Computed values

the mean of r2SCAN and BEEF-vdW predicts that O2 on the oxygen-precovered (0001) surface of ruthenium (1/4 monolayer, +2% strain) has an energy barrier for O2 dissociation of 0.00 eV, an energy of dissociative adsorption of O2 of -4.35 eV and a work function before O2 adsorption of 5.27 eV.
r2SCAN (our DFT code) predicts that O2 on clean Co(0001) has an energy barrier for O2 dissociation of 0.00 eV, an energy of dissociative adsorption of O2 of -5.25 eV and a work function before O2 adsorption of 5.07 eV.
the mean of r2SCAN and BEEF-vdW predicts that O2 on Rh(111) precovered with 3/4 ML O has an energy barrier for O2 dissociation of 1.37 eV, an energy of dissociative adsorption of O2 of -1.12 eV and a work function before O2 adsorption of 6.73 eV.
the mean of r2SCAN and BEEF-vdW predicts that O2 on Mo_ML/W(110) (θO = 3/8 ML, O adjacent to the pair) has an energy barrier for O2 dissociation of 0.00 eV, an energy of dissociative adsorption of O2 of -7.29 eV and a work function before O2 adsorption of 5.03 eV.
BEEF-vdW (VASP) gives O2 on the oxygen-precovered (111) surface of platinum (1/4 monolayer, +2% strain) an energy barrier for O2 dissociation of 0.12 eV, an energy of dissociative adsorption of O2 of -1.19 eV and a work function before O2 adsorption of 6.08 eV.
r2SCAN (our DFT code) predicts that O2 on a monolayer of Pd on Pt(111), with oxygen at 1/2 ML has an energy barrier for O2 dissociation of 1.63 eV, an energy of dissociative adsorption of O2 of 0.08 eV and a work function before O2 adsorption of 6.29 eV.
the mean of r2SCAN and BEEF-vdW predicts that O2 on the tantalum (110) surface at an oxygen coverage of 3/8 monolayer (oxygen placed next to the pair) has an energy barrier for O2 dissociation of 0.00 eV, an energy of dissociative adsorption of O2 of -9.30 eV and a work function before O2 adsorption of 4.73 eV.
the mean of r2SCAN and BEEF-vdW predicts that O2 on Ti(0001) precovered with 1/4 ML O has an energy barrier for O2 dissociation of 0.00 eV, an energy of dissociative adsorption of O2 of -11.25 eV and a work function before O2 adsorption of 4.37 eV.